{"formula": "monoclinic LiMg8Mn2ScV3O15", "sg": "Cm, No. 8", "xc": "r2SCAN+U", "volumetric mass density [g/cc]": 4.25}
{"formula": "monoclinic Zr2PtSb4", "sg": "P2_1/m, No. 11", "xc": "r2SCAN+rVV10", "volumetric mass density [g/cc]": 9.00, "energy relative to the most stable decomposition products [meV atom⁻¹]": 72, "cohesive energy of the solid [eV per atom]": 4.86, "total DOS at the Fermi energy [per eV per atom]": 0.31}
{"formula": "orthorhombic SrMn3O4", "sg": "Pnma, No. 62", "xc": "r2SCAN+U", "volumetric mass density [g/cc]": 5.31, "energy relative to the most stable decomposition products [meV atom⁻¹]": 44}
{"formula": "Zn2Al2PN5", "sg": "Pc", "xc": "r2SCAN+rVV10", "volumetric mass density [g/cc]": 4.58, "energy relative to the most stable decomposition products [meV atom⁻¹]": -27, "cohesive energy of the solid [eV per atom]": 4.90}
{"formula": "orthorhombic ordered Cs0.75Li0.25Ge", "sg": "Pnma, No. 62", "xc": "DFT-r2SCAN", "volumetric mass density [g/cc]": 4.07, "energy relative to the most stable decomposition products [meV atom⁻¹]": -26, "cohesive energy of the solid [eV per atom]": 2.73}
{"formula": "monoclinic ordered CuSe0.2S0.8", "sg": "C2/m, No. 12", "xc": "r2SCAN+rVV10", "volumetric mass density [g/cc]": 5.11, "energy relative to the most stable decomposition products [meV atom⁻¹]": 13}
{"formula": "trigonal Mn2InTiTe5", "sg": "P3, No. 143", "xc": "r2SCAN+rVV10", "volumetric mass density [g/cc]": 5.49, "energy relative to the most stable decomposition products [meV atom⁻¹]": 54, "cohesive energy of the solid [eV per atom]": 3.57, "total DOS at the Fermi energy [per eV per atom]": 0.29}
{"formula": "triclinic BiRuO5", "sg": "P-1, No. 2", "xc": "r2SCAN+rVV10", "volumetric mass density [g/cc]": 6.64, "energy relative to the most stable decomposition products [meV atom⁻¹]": 53, "cohesive energy of the solid [eV per atom]": 4.38, "total DOS at the Fermi energy [per eV per atom]": 0.20}
{"formula": "orthorhombic Al(NO3)2F", "sg": "Fdd2, No. 43", "xc": "r2SCAN+rVV10", "volumetric mass density [g/cc]": 2.45, "energy relative to the most stable decomposition products [meV atom⁻¹]": 0, "cohesive energy of the solid [eV per atom]": 4.36}
{"formula": "Bi2IrSe5", "sg": "P2/m", "xc": "r2SCAN+rVV10", "volumetric mass density [g/cc]": 8.15, "energy relative to the most stable decomposition products [meV atom⁻¹]": 100, "cohesive energy of the solid [eV per atom]": 3.60, "total DOS at the Fermi energy [per eV per atom]": 0.03}
{"formula": "triclinic Zn4MoN4", "sg": "P1, No. 1", "xc": "DFT-r2SCAN", "volumetric mass density [g/cc]": 6.03, "energy relative to the most stable decomposition products [meV atom⁻¹]": 48, "cohesive energy of the solid [eV per atom]": 3.68, "total DOS at the Fermi energy [per eV per atom]": 0.02}
{"formula": "monoclinic SrCaFe2As3P", "sg": "Pm, No. 6", "xc": "DFT-PBEsol", "volumetric mass density [g/cc]": 5.45, "energy relative to the most stable decomposition products [meV atom⁻¹]": 65, "total DOS at the Fermi energy [per eV per atom]": 0.44}
{"formula": "monoclinic SrZr2NbN5", "sg": "P2_1/c, No. 14", "xc": "DFT-r2SCAN", "volumetric mass density [g/cc]": 6.06, "energy relative to the most stable decomposition products [meV atom⁻¹]": -37, "cohesive energy of the solid [eV per atom]": 6.41}
{"formula": "orthorhombic LiCN", "sg": "Cmcm, No. 63", "xc": "DFT-r2SCAN", "volumetric mass density [g/cc]": 2.26, "energy relative to the most stable decomposition products [meV atom⁻¹]": 432, "cohesive energy of the solid [eV per atom]": 4.87, "total DOS at the Fermi energy [per eV per atom]": 0.15, "observed": "LiCN (orthorhombic, Pnma): density 1.025 g/cm³"}
{"formula": "monoclinic CaAlSbO4", "sg": "P2_1/c, No. 14", "xc": "DFT-r2SCAN", "volumetric mass density [g/cc]": 4.15, "cohesive energy of the solid [eV per atom]": 5.39}
{"formula": "orthorhombic In2Te3", "sg": "Imm2, No. 44", "xc": "r2SCAN+rVV10", "volumetric mass density [g/cc]": 5.65, "cohesive energy of the solid [eV per atom]": 2.97, "observed": "In2Te3 (F-43m): cohesive energy 2.72 eV per atom (heats of formation); In2Te3 (β, F-43m): density 5.73 g/cm³ (300 K)"}
{"formula": "trigonal MgAuInS2", "sg": "P3m1, No. 156", "xc": "r2SCAN+rVV10", "volumetric mass density [g/cc]": 5.68, "energy relative to the most stable decomposition products [meV atom⁻¹]": 216, "cohesive energy of the solid [eV per atom]": 3.65}
{"formula": "CrHfN", "sg": "P4/nmm", "xc": "DFT-r2SCAN", "volumetric mass density [g/cc]": 11.10, "energy relative to the most stable decomposition products [meV atom⁻¹]": 68, "cohesive energy of the solid [eV per atom]": 6.09, "total DOS at the Fermi energy [per eV per atom]": 0.44}
{"formula": "MoCrB4", "sg": "P3m1", "xc": "DFT-r2SCAN", "volumetric mass density [g/cc]": 6.23, "energy relative to the most stable decomposition products [meV atom⁻¹]": 11, "cohesive energy of the solid [eV per atom]": 6.04, "total DOS at the Fermi energy [per eV per atom]": 0.22}
{"formula": "triclinic BaFe2(PO4)2", "sg": "P1, No. 1", "xc": "r2SCAN+U", "volumetric mass density [g/cc]": 4.51, "energy relative to the most stable decomposition products [meV atom⁻¹]": -15}
{"formula": "rhombohedral KBrO3", "sg": "R3m, No. 160", "xc": "DFT-r2SCAN", "volumetric mass density [g/cc]": 3.28, "cohesive energy of the solid [eV per atom]": 2.81, "observed": "density 3.24 g/cm³"}
{"formula": "cubic Cu2BeO4", "sg": "Fd-3m, No. 227", "xc": "DFT-r2SCAN", "volumetric mass density [g/cc]": 5.46, "energy relative to the most stable decomposition products [meV atom⁻¹]": 108, "cohesive energy of the solid [eV per atom]": 4.47}
{"formula": "Zr2AuIn2", "sg": "I4/mmm", "xc": "DFT-r2SCAN", "volumetric mass density [g/cc]": 9.38, "energy relative to the most stable decomposition products [meV atom⁻¹]": 218, "cohesive energy of the solid [eV per atom]": 4.25, "total DOS at the Fermi energy [per eV per atom]": 0.82}
{"formula": "monoclinic Ta2MoO7", "sg": "Cm, No. 8", "xc": "r2SCAN+U", "volumetric mass density [g/cc]": 6.87, "energy relative to the most stable decomposition products [meV atom⁻¹]": 69}
{"formula": "tetragonal NaPdZn", "sg": "P4/nmm, No. 129", "xc": "DFT-r2SCAN", "volumetric mass density [g/cc]": 5.04, "energy relative to the most stable decomposition products [meV atom⁻¹]": 29, "cohesive energy of the solid [eV per atom]": 2.58, "total DOS at the Fermi energy [per eV per atom]": 0.29}
{"formula": "C14 Laves phase NbFe2", "sg": "P63/mmc", "xc": "DFT-r2SCAN", "volumetric mass density [g/cc]": 8.25, "energy relative to the most stable decomposition products [meV atom⁻¹]": 3, "cohesive energy of the solid [eV per atom]": 5.28, "total DOS at the Fermi energy [per eV per atom]": 0.88}
{"formula": "rhombohedral NiCr2GeO6", "sg": "R3, No. 146", "xc": "r2SCAN+U", "volumetric mass density [g/cc]": 5.73, "energy relative to the most stable decomposition products [meV atom⁻¹]": 32}
{"formula": "Ta3O4N", "sg": "P-6c2", "xc": "DFT-r2SCAN", "volumetric mass density [g/cc]": 10.85, "energy relative to the most stable decomposition products [meV atom⁻¹]": 50, "cohesive energy of the solid [eV per atom]": 7.47, "total DOS at the Fermi energy [per eV per atom]": 0.01}
{"formula": "Ir2PdGe", "sg": "Cm", "xc": "DFT-r2SCAN", "volumetric mass density [g/cc]": 15.56, "cohesive energy of the solid [eV per atom]": 5.68, "total DOS at the Fermi energy [per eV per atom]": 0.582}
{"formula": "triclinic LaAlO3", "sg": "P-1, No. 2", "xc": "DFT-r2SCAN", "volumetric mass density [g/cc]": 4.67, "energy relative to the most stable decomposition products [meV atom⁻¹]": 99, "cohesive energy of the solid [eV per atom]": 6.73, "observed": "LaAlO3 (rhombohedral perovskite, R-3c): density 6.51 g/cm³"}
{"formula": "Mn2SiO4", "sg": "I-42d", "xc": "DFT-r2SCAN", "volumetric mass density [g/cc]": 3.92, "energy relative to the most stable decomposition products [meV atom⁻¹]": -11, "cohesive energy of the solid [eV per atom]": 5.63, "observed": "Mn2SiO4 (olivine, Pnma): density 4.1545 g/cm³ (298 K, X-ray diffraction)"}
{"formula": "monoclinic SrCd2O3", "sg": "C2/m, No. 12", "xc": "DFT-r2SCAN", "volumetric mass density [g/cc]": 7.00, "energy relative to the most stable decomposition products [meV atom⁻¹]": 10, "cohesive energy of the solid [eV per atom]": 3.90}